First-principles data

When antiperovskite Mn3NPd is calculated with DFT (r2SCAN), the formation energy is -0.5 eV/atom.

We ran DFT (r2SCAN) on the (110) face of ordered Hf0.5Ti0.5Ru (space group Fm-3m, no. 225) and found that its surface energy is 2.6 J/m2.